compound  symmetry  method  remark  result
AlRu5Mo4  P4/mmm  SCAN  doubtful: it includes the strain energy of another functional's geometry  enthalpy of formation -0.09 eV per atom
Ga3InBP5  R3m  BEEF-vdW  doubtful: the gap is so narrow that the bands may be inverted  conduction-band effective mass 0.18 mₑ